With r²SCAN, we obtain for the (10-10) facet of Y3Cu2In3 in P-62m (slab thickness = 12.9 Å) an average nearest-neighbor distance ⟨dNN⟩ of 2.842 Å, an extent of the slab's atomic coordinates along the surface normal of 11.36 Å and a minimum interatomic distance of 2.702 Å.